Calculated properties

## zero-bias junction of w-Al0.67Sc0.33N(0001) with Ti-terminated TiN(111) on both sides, 8 cation planes thick, ordered alloy with zigzag chains of the rarer cation, rock-salt TiN strained to fit the film, abrupt single-domain model, polarized from bottom to top, with one added H atom in the layer of cation plane 4 from the bottom, one per 55 Å², neutral cell
LDA on r²SCAN+rVV10 geometries results
remark: not checked against measurements; the electrode is strained by up to 5.6%
formation energy of the added H (relative to H2 at 0 K, uncorrected): 1.04 eV